r2SCAN shifted to the HSE06 gap predicts that trigonal F$_{6}$ScSnTl (space group P3, no. 143) has an onset of direct absorption at 1 per μm of 5.78 eV, a calculated onset above band gap of 0.14 eV, an onset of direct absorption at 10 per μm of 5.87 eV, a direct absorption at 589 nm of 0.00 per μm and an efficiency of an ideal solar cell 0.5 μm thick by direct absorption of 0.0 %.